Simulation summary

Within ωB97X-D3(BJ), the gas-phase silylation Ir(Me-amd)(CO)2 + Si2H6 → Ir(SiH3)(CO)2 + SiH3N(C(CH3)(NCH3))(CH3) (Me-amd: N,N'-dimethylacetamidinate) is found to have a S(TS) − ΣS(isolated starting reactants) at 298 K and 1 bar for step 1 of 2 on the singlet path of -181.6 J/(mol K) and a change in zero-point energy from the free reactants to the transition state of step 1 of 2 on the singlet surface of 6.5 kJ/mol. Within ωB97X-D3(BJ), the gas-phase protolysis MoCp2Cl2 + HI → MoCpCl2I + CpH is found to have a transition-state entropy at 298 K and 1 bar relative to the separated reactants, triplet path, step 2 of 2 of -140.3 J/(mol K) and a zero-point contribution to the transition-state enthalpy relative to the separated reactants, triplet path, step 2 of 2 of 10.5 kJ/mol. Within ωB97X-D3(BJ), the ligand-exchange reaction MoCl5 + Al(N(CH3)2)3 → Mo(N(CH3)2)Cl4 + Al(N(CH3)2)2Cl in the gas phase is found to have a transition-state entropy at 298 K and 1 bar (relative to the separated reactants, doublet path, step 2 of 2) of -220.2 J/(mol K) and a zero-point contribution to the transition-state enthalpy (relative to the separated reactants, doublet path, step 2 of 2) of 8.9 kJ/mol.